Computed values

DFT-r2SCAN predicts that an O atom (bonded to 3 In and 1 Zn; to 2 In and 2 Zn without the defect; 2.79 Å from the defect) at an O vacancy with one H 3.6 Å away (charge -1; as H on metal; the missing O was bonded to 1 In, 2 Ga and 1 Zn; the metals nearest to the vacant site are Ga at 1.3 Å, In at 1.7 Å, Zn at 2.7 Å, Ga at 3.1 Å and Zn at 3.3 Å) in amorphous oxide with a metal composition of In:Ga:Zn = 2:1:3 (remark: not checked against measurements; a learned potential made the glass; metals trap two of the electrons, and in HSE06 such forms are almost never as stable as charge +1; without the cell's charged background, about 0.2 eV higher per unit of positive charge; with the core hole its sign may differ) has an O 1s binding energy shift without final-state effects, relative to the O average in the defect-free film of -0.25 eV and an initial-state contribution to the O 1s binding energy shift, referenced to the same atom with no defect present of 0.11 eV.
transition-state theory on HSE06-D3(BJ)//r2SCAN+rVV10 predicts that the reaction O-H* + ZnEt2 → O-ZnEt* + C2H6 (first ligand exchange) on hydroxylated monoclinic ZrO₂(1̄11) with 2.3 terminal OH, 2.3 bridging OH and 2.3 H₂O per nm² (cell cross-section 1.33 nm² parallel to the surface) (remark: r2SCAN+rVV10 missed its lab check on barriers; other bonds change too) has a log₁₀ of the first-order rate constant for reaction from the adsorbed state, in s⁻¹, at 100 °C of 7.4, a log₁₀ of the first-order rate constant for reaction from the adsorbed state, in s⁻¹, at 200 °C of 8.7, a log₁₀ of the first-order rate constant for reaction from the adsorbed state, in s⁻¹, at 300 °C of 9.5 and a log₁₀ of the first-order rate constant for reaction from the adsorbed state, in s⁻¹, at 400 °C of 10.1.
harmonic transition-state theory on RPBE//rev-vdW-DF2 predicts that the reaction Mo(EtCp)* → Mo* + (EtCp)* on Mo(110) (remark: an adsorbate's ring lies on the surface, and has nearly left its metal) has a log10 k_fwd (s⁻¹) at 200 °C of 12.0, a log10 k_fwd (s⁻¹) at 300 °C of 12.2 and a log10 k_fwd (s⁻¹) at 400 °C of 12.4.
DFT-r2SCAN gives the point defect Y(Zr) in zircon (ZrSiO₄) (charge -1, atom: O with 1 Si at 1.61 Å, 1 Zr at 2.19 Å and 1 Y at 2.23 Å, 2.2 Å from the defect) an O Bader charge q (ground state) of -1.51 e and a change in O Bader charge relative to the perfect crystal of -0.03 e.
ωB97X-D3(BJ) gives the homogeneous gas reaction in which SiCl(CH₂CH₃)(CH₃)₂ and Zn(C₂H₅)₂ swap ligands to yield SiCl(CH₂CH₃)₂(CH₃) and Zn(C₂H₅)(CH₃) an entropy of reaction at 298 K and 1 bar of -0.2 J/(mol K) and a ZPE contribution to the enthalpy of reaction of -0.4 kJ mol⁻¹.
r2SCAN with HSE06 band edges predicts that the point defect Na(Ga) in cubic Ga₃AlP₄ in P4̄3m (atomically ordered alloy, growth limit most favourable to defect formation, sodium and gallium chemical potentials of -0.71 and -0.74 eV, respectively, measured from the elements) (remark: an unsure finite-size correction; not checked against measurements) has a charge-state +4 formation energy (E_F at the VB maximum) of 3.71 eV.
r2SCAN-D4//ωB97X-D3(BJ) predicts that the gas-phase reaction Nb(iPr)F₄ + e⁻ → iPr⁺ + NbF₄ + 2 e⁻ (remark: not checked against measurements) has a thermodynamic threshold (T = 0 K) of 9.51 eV.
DFT-HSE06 gives the point defect Pd(Sn) in rutile tin dioxide in P4₂/mnm (charge -1, spin 1/2, about C2h symmetry, nucleus: O with 1 Pd at 2.04 Å and 2 Sn at 2.05 Å, 2.04 Å from the atom with the most spin, mean of 2 alike) an isotropic ¹⁷O hyperfine constant A_iso of -20.8 MHz, an anisotropic ¹⁷O hyperfine coupling constant b (A∥ = a + 2b) of -3.43 MHz, a ¹⁷O nuclear quadrupole coupling e²Qq/h of 8.05 MHz, an asymmetry of the EFG tensor of 0.27, a local spin population from Voronoi analysis of 0.017 electrons and a N_s↑ − N_s↓ in the atom's PAW sphere of 0.002 electrons.